DFT results

Crystal, Symmetry, System, Theory, Remark, Result
pyrite-type ruthenia, -, "ruthenium-site palladium, on 1 of 8 sublattice sites", BEEF-vdW, doubtful: it includes the strain energy of another functional's geometry, ΔE_sub 1.75 eV
TaMo10, C2/m, "neutral molybdenum vacancy defect (site 4 of 5), 33 atoms/cell", r2SCAN+D3(BJ)-ATM, -, mean density of states in a window of roughly ±0.4 eV centred on E_F 0.599 states/eV per atom
Cd6Zn2SSe7, P3m1, "neutral zinc-on-cadmium antisite defect (site 3 of 6), relative to the pure elements, supercell of 48 atoms", SCAN+rVV10, doubtful: it includes the strain energy of another functional's geometry, defect formation enthalpy ΔH_f -0.12 eV
ScAgZn2, Fm-3m, "(110) surface, 9.0 Å film", LDA, -, mean density of states in a window of roughly ±0.2 eV centred on E_F 0.448 states/eV per atom
delafossite AgInO2, R-3m, "Y substituting for Ag, 1 in 16", r2SCAN, -, "⟨d_NN⟩ (dopant site, 2-fold coordination) 2.202 Å; volume change per atom 0.187 %"
LiRuO3(100) surface, Pnma, d_slab = 10.3 Å, HSEsol, -, work function φ 5.33 eV
BaMnFeP2, I-4m2, -, PBEsol, -, bulk modulus B 92 GPa
W5Mo(110) surface, C2/m, d_slab = 12.0 Å, r2SCAN+SOC, doubtful: it includes the strain energy of another functional's geometry, surface formation energy 4.00 J m⁻²
Ba3In2WO9, P-3m1, "neutral barium vacancy defect (site 2 of 2), relative to the pure elements, supercell of 45 atoms", r2SCAN+rVV10, -, defect formation enthalpy ΔH_f 9.19 eV
Sc3Pt3CuGe2, P-62m, -, PBEsol, -, single-crystal elastic constant C33 198.7 GPa; single-crystal elastic constant C44 72.21 GPa; VRH Poisson's ratio 0.313; polycrystalline P-wave velocity 4.850 km/s; shear sound speed (polycrystalline) 2.530 km/s; Debye temperature from elastic constants 332.3 K
Ca2HgSn, Fm-3m, "(110) surface, 8.0 Å film", r2SCAN, -, surface formation energy 0.69 J m⁻²
Si2GeSn, R3m, "tin-site bismuth (site 1 of 2), on 1 of 8 sublattice sites", PBEsol, -, mean density of states in a window of roughly ±0.4 eV centred on E_F 0.184 states/eV per atom
PbSnSSe(010) surface, P2_1/m, d_slab = 6.3 Å, TM, -, E_vac − E_VBM 4.48 eV
beta-silver gallate(100) surface, -, d_slab = 13.6 Å, HSE06, -, E_vac − E_VBM 6.19 eV
GaAl4As3Sb2, I-4m2, "(100) surface, 4.2 Å film", HSE06, -, calculated band gap 1.98 eV
LaAuGa2, R-3m, "neutral La vacancy, 32-atom cell", HSE06, -, mean density of states in a window of roughly ±0.4 eV centred on E_F 0.396 states/eV per atom
SiGe(010) surface, Fmmm, 14.3 Å film with H-terminated surfaces, BEEF-vdW, -, E_vac − E_CBM 4.05 eV
La3NbO7, C222_1, "lanthanum-site strontium (6-fold site), Sr doping level: 16.7%", r2SCAN, -, "a 7.817 Å; lattice parameter b 11.02 Å; cell parameter along the c axis 7.852 Å; ⟨d_NN⟩ (dopant site, 6-fold coordination) 2.611 Å; volume change per atom 0.588 %"
MoVC2, -, "(10-10) film, about 10 Å thick, with Si for the outermost C", HSE06, -, calculated band gap 0.00 eV
Ta2NbP(010) surface, Cmcm, d_slab = 9.6 Å, r2SCAN, -, average nearest-neighbor distance ⟨d_NN⟩ 2.544 Å; distance between the top and bottom atomic planes of the slab 8.153 Å; minimum interatomic distance 2.478 Å
Rh2B(001) surface, Pnnm, d_slab = 4.7 Å, HSE06, -, mean density of states in a window of roughly ±0.2 eV centred on E_F 0.803 states/eV per atom
LaSc2Al3, -, "thin film exposing the (110) face, around 12 Å in thickness, indices relative to the ordered structure's axes", SCAN+rVV10, -, calculated band gap 0.00 eV
W2SeTe3, P-3m1, "neutral W-on-Te antisite (site 1 of 3), 48-atom cell", mBEEF, doubtful, total magnetic moment per cell 0.147 μ_B; largest local magnetic moment (spin contribution) 0.030 μ_B
CuAlGe(110) surface, F-43m, d_slab = 6.1 Å, r2SCAN+D3(BJ)-ATM+SOC, -, work function φ 4.75 eV